tetragonal Sr2ScO3F in P4/nmm | r2SCAN | shear modulus 50 GPa | Young modulus 130 GPa